| compound | functional | D_calc [g/cm³] | decomposition energy ΔE_d (compound minus competing phases) [meV/atom] | measured |
|---|---|---|---|---|
| orthorhombic FeBiO₃ | r²SCAN+U | 8.64 | 23 | FeBiO3 (phase not stated): density = 8.38 g/cm³ (ceramic, X-ray density, nominal composition, minor impurity phases present, X-ray diffraction) |